DFT results

With GGA-PBEsol, we obtain for LuVS4 (I41/amd) (-3% uniaxial strain along [110]) a V/N of 22 Å^3/atom.

Calculations on rhombohedral BaTiO3 (+3% uniaxial strain along [0001], other dimensions held) with GGA-PBEsol yield an average nearest-neighbor distance ⟨dNN⟩ of 2.056 Å, a minimum first-shell distance around Ba of 2.790 Å and a maximum distance from Ba to its first-shell neighbors of 2.988 Å.

With PET-OMat-S (machine-learned potential), we obtain for CdHgS2 (Pmm2) (-1% biaxial strain in the (100) plane) a V/N of 26 Å^3/atom.

Calculations on the Mg-Hf-Hg compound MgHfHg6 (P-6m2) (-0.75% uniaxial strain along [0001]) with PET-MAD-S 1.6 (machine-learned potential) yield a V/N of 22 Å^3/atom.

Calculations on Bi5Sb3 (bismuth antimonide) (R3m) with PW91 yield a lowest optical phonon frequency at Γ (imaginary shown as negative) of 27.56 1/cm.

Calculations on gray antimony (Sb) (at 4.5 GPa) with PBE+D3(BJ) yield an average vF of 6.961 10⁵ m/s.

With GGA-PBE, we obtain for Ge3TiO8 (C2/m) (on the lattice of Ge3SiO8) a hole effective mass (harmonic mean over directions) of 1.428 m₀.

With LDA, we obtain for Ge2Si5C5 (Cm) (at 4 GPa) a N(E) within ~0.4 eV of EF of 0.257 states/eV per atom.

Calculations on Ga2Al3BN6 (P3m1) with GGA-PBE yield a hole effective mass (harmonic mean over directions) of 0.676 m₀.

Calculations on Cu2HgSiTe4 (C2) with PBE0 (remark: doubtful: it includes the strain energy of another functional's geometry) yield a total energy with respect to the I-42m-ordered phase of 16.84 meV/atom.

With GGA-PBEsol, we obtain for ZrV4N5 (Immm) (on the lattice of ZrTi4N5) a calculated E_gap of 0.0 eV.

Calculations on TlCdI3 (thallium cadmium iodide) (Cmcm) with PET-MAD-S 1.6 (machine-learned potential) yield a Hill shear modulus of 8.54 GPa, an E_VRH of 22.39 GPa, a ν_VRH of 0.311, an isotropic aggregate VP of 2.236 km/s, a transverse sound velocity vt of the polycrystalline aggregate of 1.172 km/s and a Debye temperature (elastic) of 116.8 K.

Calculations on PtPdNi2Ge4 (platinum palladium nickel germanide) (Pm) (-2% uniaxial strain along [001]) with GGA-PBE yield a N(E) within ~0.2 eV of EF of 0.291 states/eV per atom, a strain energy Es of 2.222 meV/atom and a stress along the uniaxial loading direction (positive for tension) of -2.278 GPa.

Calculations on KYTi2O6 (Amm2) with MACE-MPA-0+D3(BJ) (machine-learned potential) yield a V/N of 12 Å^3/atom.

With PET-OMat-S (machine-learned potential), we obtain for ordered PtGe0.5Si0.5 (P2_1/m) (+1% biaxial strain in the (010) plane) a strain energy Es of 1.453 meV/atom and an avg. in-plane stress (+ = tension) of 1.375 GPa.

With GW (G0W0 from PBE), we obtain for 3C-SiC (F-43m) (+1.5% biaxial strain in the (111) plane) a calculated E_gap of 2.1 eV. Experiment gives unstrained SiC (3C, F-43m) a band gap of 2.39 eV.